Calculated properties

When Mo in Im$\bar{3}$m (stretched along [210], otherwise unconstrained) is calculated with DFT-r2SCAN, the stiffness of the softest long-wavelength acoustic wave (at 12.5% tensile strain) is 17.2 GPa.
We ran DFT-r2SCAN on SiC in F$\bar{4}$3m (pure shear stress on the (111) plane in the [11$\bar{2}$] direction) and found that its stiffness of the softest long-wavelength acoustic wave (at 38.5% shear strain) is 20.3 GPa.
We ran DFT-r2SCAN on Al in Fm-3m (in hydrostatic tension) and found that its stiffness of the softest long-wavelength acoustic wave (at 10% mean linear strain) is 4.6 GPa.